Simulation summary

rutile TiO2 [P4_2/mnm], Ta substituting for Ti (TaTi), charge 0, spin 1/2, about C2v symmetry, nucleus: Ti with 6 O at 1.93 to 2.00 Å, 3.56 Å from the atom with the most spin, mean of 2 alike / r2SCAN on HSE06 geometries (remark: hardly checked against measurements for such a metal; the defect's images may have set the spin's place; much of the isotropic part may be the PAW potential's error; the orbital term is left out, and may be large; in a test radical the isotropic part was over 25% off the all-electron value) / ⁴⁷Ti isotropic hyperfine coupling constant: -1.75 MHz